Computed values

crystal & space group & system & method & result \\
\hline
NbPSe & Immm & - & r2SCAN & plasma energy in r2SCAN 2.98 eV; resistivity at 300 K of a square wire 8 nm wide in r2SCAN 60.1 μΩ cm; phonon-limited resistivity at 77 K by Ziman's formula in r2SCAN 6.40 μΩ cm; Drude lifetime of the electrons at 300 K in r2SCAN 9.8 fs; rise of the phonon-limited resistivity with temperature at 300 K in r2SCAN 0.390 % per K; ratio of the highest to the lowest resistivity by direction in r2SCAN 2.05 \\
kesterite-type copper magnesium tin selenide & - & - & r2SCAN & lattice thermal conductivity along a at 300 K by the Boltzmann equation in r2SCAN 4.47 W/(m K); lattice thermal conductivity along b at 300 K by the Boltzmann equation in r2SCAN 4.47 W/(m K); lattice thermal conductivity along c at 300 K by the Boltzmann equation in r2SCAN 4.71 W/(m K); free path beyond which half of the heat is carried at 300 K by the Boltzmann equation in r2SCAN 174.6 nm; mean lattice thermal conductivity with one isotope of each element at 300 K by the Boltzmann equation in r2SCAN 4.59 W/(m K); share of the heat-carrying phonons' scattering that is by four-phonon collisions at 300 K by the Boltzmann equation in r2SCAN 15.0 % \\
Ru-Ir compound RuIr$_{2}$ & P$\bar{3}$m1 & - & r2SCAN, at 300 K with vibrations & volume at 300 K with vibrations by r2SCAN 14.07 Å³ per atom \\
ZnSrB$_{2}$O$_{5}$ & C2 & - & PBE0 & volume 12 Å³ per atom \\
GaZnON & Pca2$_{1}$ & - & HSE06 & formation energy -1.0 eV per atom \\
HfTe4 & P4/mcc & - & r2SCAN & formation energy -0.6 eV per atom \\
scandium zirconium nitride (ScZrN$_{2}$) & R$\bar{3}$m & - & PBEsol with the coupling to phonons & Sommerfeld coefficient γ 3.32 mJ/(mol K²) \\
zinc beryllium telluride (Zn$_{3}$BeTe$_{4}$) & P$\bar{4}$3m & - & DD-r2SCANH with spin-orbit coupling & theoretical band gap 2.7 eV \\
Th$_{4}$SiBi$_{3}$ & P2/c & (111)-oriented surface & r2SCAN+rVV10 & work function 3.5 eV \\
Sc4Al4O11 & P1 & temperature: 300, grain: 20, mass of: Sc, mass: 88.9 & Boltzmann equation in r2SCAN, with Sc's mass set to 88.9 & mean lattice thermal conductivity at 300 K by the Boltzmann equation in r2SCAN, with one element's mass changed 8.31 W/(m K); lattice thermal conductivity in its best direction at 300 K by the Boltzmann equation in r2SCAN, with one element's mass changed 9.13 W/(m K); lattice thermal conductivity in its worst direction at 300 K by the Boltzmann equation in r2SCAN, with one element's mass changed 7.78 W/(m K); ratio of the best direction's lattice thermal conductivity to the worst's at 300 K by the Boltzmann equation in r2SCAN, with one element's mass changed 1.17; mean lattice thermal conductivity with one isotope of each element at 300 K by the Boltzmann equation in r2SCAN, with one element's mass changed 8.31 W/(m K); mean width of the phonons, as a share of their frequency, at 300 K by the Boltzmann equation in r2SCAN, with one element's mass changed 1.58 % \\
Ta3GeC & Cmcm & - & Ziman's formula (on r2SCAN's electron-phonon coupling, with PBEsol's spin-orbit correction) & rise of the phonon-limited resistivity with temperature at 300 K in r2SCAN, with any correction for spin-orbit coupling 0.384 % per K \\
Al4Se3 & Pnnm & - & HSE06 & theoretical band gap 0.7 eV \\
ilmenite CdTiO3 & R-3 & (10-17) surface & r2SCAN+rVV10 & surface energy 1.1 J/m² \\
ZnLi$_{2}$SiSe$_{4}$ & I$\bar{4}$2m & - & r2SCAN+rVV10 & volume 22 Å³ per atom \\
niobium cobalt silicide (NbCoSi) & Pnma & - & r2SCAN & formation energy -0.7 eV per atom \\
lanthanum silver zinc arsenide (LaAgZnAs$_{2}$) & P2/m & - & HSE06 & theoretical band gap 0.6 eV \\